formula, symmetry, functional, result, experimental value
La2Mn2O7, Fd-3m, r²SCAN+U, Curie temperature (Tc) 83 K; T_MF 123 K; Curie–Weiss θ 123 K; bandwidth of spin-wave excitations 29 meV; spin-wave exchange stiffness D 53 meV Å²; A_ex 0.94 pJ/m, "La2Mn2O7 (monoclinic): Curie temperature = 167 K, Curie-Weiss temperature = 159 K"
antiperovskite MgNi3C, -, r2SCAN, Curie temperature (Tc) 33 K; T_MF 38 K; Curie–Weiss θ 38 K; bandwidth of spin-wave excitations 152 meV, -
LiMnF4, I41md, r²SCAN+U, Curie temperature (Tc) 20 K; T_MF 29 K; Curie–Weiss θ 29 K; bandwidth of spin-wave excitations 7.1 meV; spin-wave exchange stiffness D 8.9 meV Å²; A_ex 0.21 pJ/m, "LiMnF4 (P21/c): Curie-Weiss temperature = -10 K (approximate value, sample not quite pure)"
AcAl2CrO6, C2/c, r²SCAN+U, Curie temperature (Tc) 6.2 K; T_MF 17 K; Curie–Weiss θ 17 K; bandwidth of spin-wave excitations 5.9 meV; spin-wave exchange stiffness D 4.0 meV Å²; A_ex 0.04 pJ/m, -
ZnMnF6, P-31c, r²SCAN+U, Curie temperature (Tc) 5.4 K; T_MF 7.1 K; Curie–Weiss θ 7.1 K; bandwidth of spin-wave excitations 2.0 meV; spin-wave exchange stiffness D 4.7 meV Å²; A_ex 0.06 pJ/m, "ZnMnF6 (LiSbF6 type, R-3): Curie-Weiss temperature = 6 K; ZnMnF6 (R-3): Curie temperature = 9.5 K"
La6SbO12, R-3, r2SCAN, Curie temperature (Tc) 71 K; T_MF 101 K; Curie–Weiss θ 101 K; bandwidth of spin-wave excitations 627 meV, -
CsMnFeCl6, P312, r²SCAN+U+rVV10, Curie temperature (Tc) 8.9 K; T_MF 30 K; Curie–Weiss θ -41 K; bandwidth of spin-wave excitations 3.4 meV, -
InPaV2O8, I-4, r2SCAN, Curie temperature (Tc) 36 K; T_MF 44 K; Curie–Weiss θ 43 K; bandwidth of spin-wave excitations 32 meV; spin-wave exchange stiffness D 95 meV Å²; A_ex 0.55 pJ/m, -